compound	symmetry	theory	result
MnCu4	I4/m	DFT-r2SCAN	reflectance (λ = 450 nm) 53 %; reflectance (λ = 550 nm) 54 %; reflectance (λ = 633 nm) 54 %; reflectance (λ = 650 nm) 55 %
La-Cu-Zn compound La$_{2}$CuZn$_{5}$	Cmcm, #63	DFT-r2SCAN	La 5d projected DOS at the Fermi level (states/eV per La atom) 1.43; La 4f projected DOS at the Fermi level (states/eV per La atom) 0.14; Cu 3d projected DOS at the Fermi level (states/eV per Cu atom) 0.11; Zn 3d projected DOS at the Fermi level (states/eV per Zn atom) 0.011